We ran HSE06 on Ag1 Sc1 Se2 (#40) and found that its calculated band gap is 1.92 eV. When Al2 As1 In3 N2 P2 (#6) (+1% uniaxial deformation along [001]) is calculated with PET-OMat-S (machine-learned potential), the volume is 20.1 Å³/atom. When YFeCd5 (P4/mmm) (+1.6% biaxial strain in the (110) plane) is calculated with PBEsol (remark: not the ground state), the density of states within about 0.4 eV of the Fermi level is 0.862 states/eV per atom, the largest spin moment on one atom is 2.582 μB, the energy relative to the unstrained cell is 3.625 meV/atom and the mean in-plane stress, positive in tension is 1.546 GPa. When AuGaSTe (R3m) (on the lattice of InGaSTe) is calculated with LDA, the density of states within about 0.2 eV of the Fermi level is 0.474 states/eV per atom and the mean Fermi velocity is 4.559 10⁵ m/s. We ran r2SCAN+SOC on Co2 Si2 V1 (#139) (keeping the Co₂ZrSi₂ lattice) and found that its density of states within about 0.2 eV of the Fermi level is 0.659 states/eV per atom, its largest spin moment on one atom is 1.983 μB and its largest orbital moment on one atom, in size is 0.016 μB. When InGaS2Se (Cmc21) is calculated with PBEsol+D3(BJ), the formation energy is -0.68 eV/atom. We ran PBEsol on strontium acetylide (#2) (initial space group P1̄, form 1) and found that its static dielectric constant is 9.3. We ran r2SCAN+D3(BJ) on tricarbon disulfide (#64) and found that its lattice constant a is 6.166 Å, its lattice constant b is 5.153 Å, its lattice constant c is 13.03 Å, its density is 1.607 g/cm³ and its mean distance to the nearest neighbour is 1.384 Å. We ran GLLB-SC on WSSe (P-6m2) (-0.5% biaxial strain in the (0001) plane) and found that its mean electron effective mass is 0.42 m_e. We ran r2SCAN+SOC on Ge1 La4 P1 Te2 (#74) (ordered Imma structure with 62% unlike-atom pairs) (remark: doubtful: it includes the strain energy of another functional's geometry) and found that its formation energy is -1.68 eV/atom. We ran HSE06 on CsCl-type MnPd (-3% (111) biaxial strain) (remark: not the ground state) and found that its net magnetic moment is 2.42 μB/atom. We ran r2SCAN on Ir1 Nd1 P1 (#109) and found that its density of states within about 0.2 eV of the Fermi level is 0.587 states/eV per atom, its spin polarisation near the Fermi level is 12.65 % and its largest spin moment on one atom is 2.763 μB. When Br1 C1 N1 (#160) is calculated with HSE06+D3, the bulk modulus is 8 GPa. We ran TPSS on Re7 V1 (#123) and found that its density of states within about 0.2 eV of the Fermi level is 0.902 states/eV per atom. We ran TM on Pt2 Ru3 Sc6 (#71) and found that its density of states within about 0.4 eV of the Fermi level is 0.495 states/eV per atom. When mercury(II) telluride (#181) is calculated with HSE06, the formation energy is -0.17 eV/atom. In experiments on HgTe (F-43m), the formation enthalpy is -7.6 kcal/mol (298 K). When C₃H₅AuClN (#11) (P = 2 GPa) is calculated with HSE06+D3, the calculated smallest direct gap is 4.634 eV. When ordered Ti₂CTe₀.₅Se₀.₅ (#187) (keeping the Zr₄C₂TeSe lattice) is calculated with r2SCAN, the bulk modulus is 51 GPa. We ran G0W0+BSE on carbon dioxide (#136) (starting from the P42/mnm structure) and found that its binding energy of the lowest direct exciton is 4.880 eV and its refractive index at 589 nm with excitons is 1.430. Measurements on CO2 (solid, Pa-3) find a refractive index of 1.41 (at 589 nm). When ZrCo5 (F-43m) is calculated with HSE06, the density of states within about 0.2 eV of the Fermi level is 0.749 states/eV per atom, the spin polarisation near the Fermi level is -39.67 % and the largest spin moment on one atom is 1.933 μB. We ran PBEsol on Pb7 Se8 Sn1 (#225) and found that its bulk modulus is 54 GPa. We ran HISS on Co1 Pt6 W1 (#69) and found that its net magnetic moment is 0.37 μB/atom. We ran HISS on Ta4ReTe10 (Cm) (-2% biaxial strain in the (001) plane) and found that its density of states within about 0.4 eV of the Fermi level is 0.315 states/eV per atom. We ran r2SCAN on C2 Hf1 Ta3 (#12) and found that its density is 14.39 g/cm³, its mean distance to the nearest neighbour is 2.205 Å, its lattice constant a is 10.04 Å, its lattice constant b is 6.290 Å, its lattice constant c is 7.396 Å and its β of the conventional cell is 132.6 °.